{"formula": "gaseous PCl2(hmds)", "case": "name: (bis(trimethylsilyl)amino)dichlorophosphine", "xc": "ωB97M-V without VV10//ωB97X-D3(BJ)", "remark": "not checked against measurements", "mean static electronic polarizability volume α′ [Å3]": 26.8}
{"formula": "gaseous Mg(OH)(Me-amd)", "case": "name: (N,N'-dimethylacetamidinato)(hydroxo)magnesium", "xc": "ωB97M-V without VV10//ωB97X-D3(BJ)", "remark": "not checked against measurements", "mean static electronic polarizability volume α′ [Å3]": 13.5}
{"formula": "gaseous Te(OiPr)2", "case": "name: diisopropoxotellurium", "xc": "ωB97M-V without VV10//ωB97X-D3(BJ)", "remark": "not checked against measurements", "mean static electronic polarizability volume α′ [Å3]": 18.6}
{"formula": "gaseous Sb(NHMe)3", "case": "name: tris(methylamido)antimony", "xc": "ωB97M-V without VV10//ωB97X-D3(BJ)", "remark": "not checked against measurements", "mean static electronic polarizability volume α′ [Å3]": 16.0}
{"formula": "gaseous ZrCl3(NiPr2)", "case": "name: trichloro(diisopropylamido)zirconium", "xc": "ωB97M-V without VV10//ωB97X-D3(BJ)", "remark": "not checked against measurements", "mean static electronic polarizability volume α′ [Å3]": 24.3}